{"formula": "Ge7Si5", "sg": "P3m1", "case": "neutral Ge vacancy (site 4 of 7), 48-atom cell, Ge-rich", "xc": "optB88-vdW", "remark": "doubtful: it includes the strain energy of another functional's geometry", "defect formation energy [eV]": 1.99}
{"formula": "BiSbTe₃", "case": "neutral bismuth vacancy defect in a sheet, 20 atoms per supercell, pure elements as reference", "xc": "PET-OMat-S (machine-learned potential)", "remark": "doubtful: the cell, or its vacuum, may be too small for this result", "defect formation energy [eV]": 1.69}